Calculated properties

Task: estimate the rev-vdW-DF2 result for the band of the Hf-Cl stretch of Cl bonded to Hf (one mode per cell) at the reacting site after the step Zn-O-H* + HfCl4 → Zn-O-HfCl3* + HCl (earlier: ZnMe2 binds at O-H and loses Me as CH4, then H2O replaces the grafted group's Me with OH, releasing CH4) on α-cristobalite SiO2(101) surface with 4.9 single silanol groups per nm² (1.6 nm² cell) (remark: such values missed their lab check in r2SCAN+rVV10; the product may have lower forms; less sure, as it couples to atoms that were held).
Answer: harmonic frequency 339 cm-1

Q: What does r2SCAN+rVV10 give for Pbcn-ZrO2 containing 6.25 at.% Sc (cation basis) and 3.12 at.% Cl (anion basis) (stress-free, one quasi-random Zr30Sc2O62Cl2 cell)?
A: The average volume per cation is 37.15 Å3.

Q: What does r2SCAN+rVV10 give for a free-standing (010) film of 6 cation layers cut from polar orthorhombic (Pca21) HfO2 (polar axis c, 2×1 cell, bare, doped with 1 Ti for Hf per 53 Å² cell, dopants in the middle layers) (remark: not checked against measurements; its sign can depend on which middle layer the dopants took)?
A: The doping-induced change in the vacuum-level step (face with the higher undoped vacuum level minus face with the lower) is 0.02 eV.

Q: What does HSE06 give for Ga on Mo's site in 3R-MoS2 (R3m) (remark: a charge may not be stable; not checked against measurements)?
A: The (2-/3-) thermodynamic transition level below the conduction band edge is 0.11 eV.

Task: estimate the r2SCAN result for Ga diffusion along the coincidence interface between Ru (0001) and the Ti-terminated (111) face of TiN (matched at 16:13 surface cells, rotated by 13.9°, TiN strained by 0.3% and 0.3%) (remark: this method missed its lab check; an idealized interface).
Answer: energy of Ga in the substitutional position above its ground-state configuration there 0.00 eV and energy of the Ga_Ru–V_Ru pair relative to the most stable Ga state there 1.47 eV

Q: What does PBEsol give for an anatase cell of 16 TiO2 units with 1 Pb and 2 Ta occupying Ti positions (lowest arrangement found, stress-free, space group P1, the ideal anatase cell's axes a ≤ b, single domain at 0 K and fixed strain) (remark: the same calculation in r2SCAN+rVV10 missed its lab check; the cell is polar, so this may be a frozen ferroelectric's response)?
A: The orientationally averaged static dielectric constant is 39.1, the static κ along the a axis is 42.0, the εb(0) is 51.4 and the static dielectric constant along c is 23.8.

Task: estimate the LAK on r2SCAN geometries result for Si3Ge (P-4m2) doped with nitrogen to 2.5×10²⁰ cm⁻³ (2.08% of the germanium sites) (ordered alloy, periodic array of neutral dopants, at the undoped r2SCAN lattice, site symmetry m, no spin-orbit coupling) (remark: not checked against measurements; another form is close in energy, and other methods may prefer it).
Answer: energy of the conduction-band valley at fractional position 0.33 along the Γ→Z line relative to the conduction-band minimum, undoped host 0.156 eV and variation with doping of Ec − E_CBM for the valley at 0.33 of the way from Γ to Z 0.051 eV

Q: What does r2SCAN on r2SCAN+rVV10 geometries give for a free-standing (101) film of 6 cation layers cut from tetragonal (P42/nmc) Hf0.5Zr0.5O2 (indexed on a 3.6 × 3.6 × 5.2 Å cell, Hf and Zr in alternate planes, bare, doped with 2 Nd for Hf and 1 O vacancy per 45 Å² cell, dopants in the outermost cation layer) (remark: not checked against measurements; the doped film is only metastable)?
A: The Nd substitution energy, hexagonal Nd2O3 consumed and monoclinic HfO2 produced is -1.072 eV per Nd and the ΔE_vac(doped) − ΔE_vac(undoped) with ΔE_vac taken as dopant-side face minus far face is -0.26 eV.

Q: What does HSE06-D3(BJ) on r2SCAN+rVV10 geometries give for a parallel bilayer of GaSe-type AlSe on GaSe midway between AbbA BccB and AbbA CaaC stacking (sites lettered from the bottom, anions in capitals, strained to a common lattice) (remark: not checked against measurements)?
A: The potential step (top vacuum minus bottom vacuum) is 20.3 mV.

Task: estimate the harmonic transition-state theory on RPBE//rev-vdW-DF2 result for the reaction HCl* → Cl* + H* on Si-terminated IrSi(011) (axes b < a < c) precovered with 12.7 F per nm² (1.57 nm² cell) (remark: the layer has a lower arrangement that the search missed; the surface itself rearranges; counts from the reactant's rearranged layer; the search may have missed a lower arrangement of the layer; may include a further rebuilding of the surface; the layer is metastable; any barrier to entering the layer is left out; only an estimate, as no saddle converged).
Answer: log₁₀ of the reaction probability per gas-surface collision at 300 °C, without blocking by the layer -8.6

Task: estimate the CCSD(T)//ωB97X-D3(BJ) result for the gas-phase DEA reaction WCl4(NH2) + e⁻ → WCl3(NH2) + Cl⁻ (remark: not checked against measurements).
Answer: 0 K thermochemical limit for the reaction -0.18 eV

Task: estimate the binary-encounter-Bethe (BEB) theory on G0W0 levels//ωB97X-D3(BJ) result for gaseous ZrCl3(dmae) (name: trichloro(2-dimethylaminoethoxo)zirconium) (remark: not checked against measurements).
Answer: total electron impact ionisation cross-section at 100 eV 28.7 Å², total electron impact ionisation cross-section at 200 eV 22.7 Å², total electron impact ionisation cross-section at 500 eV 13.3 Å² and total electron impact ionisation cross-section at 1000 eV 8.03 Å²

Task: estimate the LAK on r2SCAN geometries result for a Zn atom (bonded to 4 O; 3.06 Å from the defect) at interstitial H (charge +1; as a hydroxyl; nearest metals Ga at 2.4 Å, Zn at 2.4 Å, Ga at 3.0 Å, Zn at 3.1 Å and Zn at 3.5 Å) in amorphous Ga-Zn-O with Ga:Zn = 1:1 (remark: such values missed their lab check; a learned potential made the glass).
Answer: electric quadrupole interaction constant C_Q(⁶⁷Zn) 38.0 MHz

Q: What does PBEsol on HSE06 geometries give for interstitial Rh in diamond cubic Si (Fd-3m) (charge +1, spin 1, about Td symmetry, nucleus: Si with 4 Si at 2.36 Å, 6.08 Å from the atom with the most spin, mean of 24 alike) (remark: not a gapped ground state in this method)?
A: The local spin population from Voronoi analysis is 0.008 electrons.

Task: estimate the r2SCAN result for S migration by the vacancy mechanism in hexagonal La2O3 (P-3m1) (path: the lowest for long-range travel within one plane, on O's site, paired with a vacancy of O, charge +2) (remark: not checked against measurements).
Answer: lowest principal value of the migration dipole tensor, P_saddle − ⟨P_ground⟩ with the ground state averaged over its orientations (positive when it dilates the lattice) -0.6 eV, intermediate principal value of the saddle-point elastic dipole tensor relative to the orientation-averaged ground state (positive = expansive) 4.8 eV and ΔP_max, largest principal elastic dipole of the transition state after subtracting the orientation-averaged ground-state dipole (positive for dilatation of the crystal) 10.9 eV

Task: estimate the optB86b-vdW on r2SCAN geometries result for Zr diffusing by the vacancy mechanism in Al3Nb (I4/mmm) (on Al's site, paired with a vacancy of Al) (remark: not checked against measurements; activation energies built on it missed their lab check).
Answer: barrier to migration parallel to the (001) plane 1.28 eV, upper bound on the migration barrier for three-dimensional diffusion 1.73 eV and energy of the highest solute–vacancy exchange transition state above the lowest-energy solute–vacancy pair 1.28 eV